Si2P2H7 in P-1, neutral Si vacancy, Si-rich by r2SCAN -> formation energy E_f 0.1 eV
HfTi₅N₅ in C2/m, neutral missing N atom, N-rich growth conditions by r2SCAN -> formation energy E_f 3.3 eV
K2Ca4Si8O21 in P-1, neutral Ca vacancy, Ca-rich by r2SCAN -> formation energy E_f 11.3 eV
Pt₃In₅ in C2/m, neutral missing Pt atom, Pt-rich growth conditions by r2SCAN -> formation energy E_f 0.2 eV
Ag5Nb4O12 in C2/m, neutral O vacancy, O-rich by r2SCAN -> formation energy E_f 3.0 eV
Mg3Ni4ScTi8O24 in R-3, neutral O vacancy, O-rich by r2SCAN -> formation energy E_f 5.6 eV
MgB16N16 in R3m, neutral N vacancy, N-rich by r2SCAN -> formation energy E_f 5.3 eV
Pd17Se15 in Pm-3m, neutral Se vacancy, Se-rich by r2SCAN -> formation energy E_f 2.1 eV
La₄CuAl₃O₁₂ in C2/c, neutral missing O atom, O-rich growth conditions by r2SCAN -> formation energy E_f 1.8 eV
NaAg₂Te₂ in P3̄m1, neutral missing Na atom, Na-rich growth conditions by r2SCAN -> formation energy E_f 2.4 eV
KCu₃WS₄ in P2₁, neutral missing Cu atom, Cu-rich growth conditions by r2SCAN -> formation energy E_f 1.0 eV
Ni₃Ta₇O₂₀ in Cmm2, neutral missing O atom, O-rich growth conditions by r2SCAN -> formation energy E_f 4.3 eV
Sr₂Mg₂As₂S in R3̄m, neutral missing S atom, S-rich growth conditions by r2SCAN+rVV10 -> formation energy E_f 5.4 eV
Cu₂InGaTe₂Se₂ in C2, neutral missing Cu atom, Cu-rich growth conditions by r2SCAN+rVV10 -> formation energy E_f 0.1 eV
Hg₂Cd₆ZnTe₃Se₆ in Imm2, neutral missing Cd atom, Cd-rich growth conditions by r2SCAN+rVV10 -> formation energy E_f 2.8 eV
Ba₃Si₄Se in Pnma, neutral missing Se atom, Se-rich growth conditions by r2SCAN -> formation energy E_f 4.7 eV